Calculated properties

a-InGaZnO (In:Ga:Zn = 1:1:2), Zn atom (neighbours O at 1.91, 2.01 and 2.06 Å; H at 1.63 Å; nearest metal Zn at 2.78 Å; 1.63 Å from the defect) at an O vacancy holding one H (charge 0; as H on metal; the missing O was bonded to 1 In and 2 Zn; nearest metals Zn at 1.7 Å, Zn at 2.0 Å, In at 2.3 Å, Zn at 3.0 Å and Zn at 3.1 Å)
functional: LAK on r²SCAN geometries
remark: not checked against measurements; a learned potential made the glass; the isotropic part lacks core polarization; this form is never the stable one in HSE06
⁶⁷Zn isotropic hyperfine parameter A_iso: 15.6 MHz
⁶⁷Zn hyperfine principal value (smallest in magnitude): 14.5 MHz
zinc-67 principal hyperfine parameter A of intermediate magnitude: 14.6 MHz
largest-magnitude principal value of the ⁶⁷Zn hyperfine tensor: 17.6 MHz

Re [P63/mmc], Ir on Re's site at the I2 stacking fault on (0001)
functional: r2SCAN meta-GGA
Q_Bader(Ir), site nearest the fault plane: -0.79 e
nearest-neighbor distance of Ir on the site nearest the fault plane: 2.732 Å
Q_Bader(Ir), far from the fault: -0.79 e
shortest bond length of Ir in the bulk-like region away from the fault: 2.719 Å
relaxation volume Ω_rel in the bulk-like region distant from the fault: -0.9 Å3

CoH(PF3)3* fragmentation step giving CoH(PF3)2* + PF3* on an Co(0001) slab
functional: RPBE//rev-vdW-DF2
remark: this method puts whole depositions too far uphill
ΔE of reaction with adsorbates at infinite separation: -0.16 eV

baddeleyite-type HfO2, Zr on the Hf site paired with Ta on the Hf site, charge -1, spin 1, about C1 symmetry, nucleus: O with 2 Hf at 2.00 to 2.08 Å and 1 Ta at 2.12 Å, 2.12 Å from the atom with the most spin
functional: r²SCAN on HSE06 geometries
quadrupolar coupling constant χ of oxygen-17: -1.51 MHz
atomic spin population (Voronoi partitioning): 0.077 electrons

reaction Mo(CO)5* → Mo(CO)4* + CO* on Mo/Si-terminated tetragonal MoSi2(110)
functional: harmonic transition-state theory on r²SCAN+rVV10//rev-vdW-DF2
remark: the same calculation in rev-vdW-DF2 missed its lab check on barriers; a pose with a barely broken bond is lower; the barrier may be far too high, as the path may not begin at the reactant's lowest pose; no saddle, as the path falls straight to the products
log10 of the forward rate constant in s⁻¹ at 200 °C: 10.9
log10 of the forward rate constant in s⁻¹ at 300 °C: 11.4
log10 of the forward rate constant in s⁻¹ at 400 °C: 11.8

GaSb-I, H at an interstitial site paired with Ga on the Sb site, in its lowest form at each charge
functional: HSE06 hybrid DFT
remark: not checked against measurements
formation enthalpy change ΔHf of the defect (q = -1, EF = E_VBM) at -1.5% hydrostatic volumetric strain: 14 meV
formation enthalpy change ΔHf of the defect (q = -1, EF = E_VBM) at +1.5% hydrostatic volumetric strain: -16 meV
change in defect formation energy at -2% biaxial strain in the (001) plane, most favorable orientation, charge state -1, Fermi level at the VBM: -65 meV
change in defect formation energy at +2% biaxial strain in the (001) plane, most favorable orientation, charge state -1, Fermi level at the VBM: -170 meV
change in defect formation energy at -1% strain under uniaxial stress along [110] for charge state -1, most favorable orientation, Fermi level at the VBM: -62 meV
change in defect formation energy at +1% strain under uniaxial stress along [110] for charge state -1, most favorable orientation, Fermi level at the VBM: -47 meV

bixbyite In2O3, Br on the O site, net spin 1 μB at charge +2 and 0 μB at charge +1
functional: HISS
remark: such values missed their lab check
PL FWHM (0 K, electron capture, initial charge +2): 0.46 eV

SiHCl3* → SiHCl2* + Cl* step on ZrSi2(021) with Si termination and axes c < a < b
functional: r²SCAN+rVV10//rev-vdW-DF2
remark: the same calculation in rev-vdW-DF2 missed its lab check; the saddle is mainly another motion than the bond's breaking
Ea from the adsorbed reactant: 0.34 eV
transition-state energy referenced to the vapour-phase reactant: -0.05 eV

AlCo [Pm-3m], in shear on (110) along [001], other stresses relaxed
functional: r2SCAN meta-GGA
remark: not checked against measurements; run without spin, though a magnetic state lies lower at the highest stress
engineering shear strain γ at the ideal shear strength: 28 %

initially bare W(100), after adsorbing 7.5 F per nm², removal of one surface atom as WF(g), 0.80 nm² cell
functional: rev-vdW-DF2//r²SCAN+rVV10
remark: not checked against measurements; an upper bound; r2SCAN+rVV10's magnetism here may be an artefact
ΔE_rem (minimum over sites found, any ligands supplied by the surface): 8.58 eV

F on O's site in amorphous In-Zn oxide (In:Zn = 1:5), at an O site originally bonded to Zn at 1.93 Å, Zn at 1.99 Å, Zn at 2.04 Å, Zn at 2.07 Å
functional: HSE06 hybrid DFT
remark: a learned potential made the glass; not checked against measurements; one site in one model; one of its charges may have a lower form; in a larger cell the conduction band may take its electrons
(+/−) thermodynamic transition level below the conduction band edge: -1.46 eV

gaseous GeH2(NMe3), name: dihydrido(trimethylamine)germanium
functional: binary-encounter-Bethe (BEB) theory on G0W0 levels//ωB97X-D3(BJ)
remark: not checked against measurements
electron ionization (EI) cross-section peak energy: 65 eV

SiO2(101) (α-cristobalite, single SiOH: 4.9 nm⁻²), C atom (in a molecule with no bond to the surface; bonded to 3 H and C; one of 6 alike) of intact adsorbed W(NtBu)2(NMe2)2, coverage 0.61 per nm²
functional: PBEsol ΔSCF on r²SCAN+rVV10 geometries
remark: its lab check passed, but had no case like this
C 1s core-level binding energy (CLBE, from the surface's pre-adsorption vacuum level, aligned to one measured peak): 290.13 eV

a Si vacancy near the interface of SiO2 on relaxed Si0.5Ge0.5(001), 3.3 Å into the Si0.5Ge0.5 from interface 2, at a site bonded to 2 Ge + 2 Si
functional: r2SCAN meta-GGA
remark: one site in one model; shallow levels aren't counted; a nearby site is lower; a lower state of another sort isn't counted; includes a wider rearrangement of the stack
q(EF = E_VBM), Si0.5Ge0.5: 0.00 e
equilibrium charge state with EF at the conduction band edge of Si0.5Ge0.5: -2 e

non-crystalline Ga-Zn oxide of metal composition Ga:Zn = 2:1, Zn atom (with a share of the trapped electrons; neighbours O at 1.95, 1.98 and 2.06 Å; nearest metal Ga at 2.31 Å; 2.45 Å from the defect) at interstitial H (charge -1; as a hydroxyl; nearest metals Zn at 2.2 Å, Zn at 2.5 Å, Ga at 2.5 Å, Ga at 2.7 Å and Ga at 2.7 Å)
functional: LAK on r²SCAN geometries
remark: such values missed their lab check; a learned potential made the glass; the structure isn't a minimum in HSE06; metals trap two of the electrons; includes a lasting rearrangement of the glass; the sign means little, as η is near 1
QCC C_Q for Zn-67: -20.5 MHz
electric field gradient asymmetry parameter: 0.97

Si(110), with one F on each top Si atom, etch step Cl2(g) → Cl (on a further Si and its neighbour Si) + Cl (on the site's own Si), with the surface's Si-Si parted (the first reaction of Cl2 near the Si-Si chain bond of (*Si)(*SiF)2SiF), 1.25 nm² cell
functional: RPBE//r²SCAN+rVV10
remark: not checked against measurements
energy of adsorption before reaction (negative = favourable): 0.23 eV
ΔE_rxn from isolated reactants to product: 0.14 eV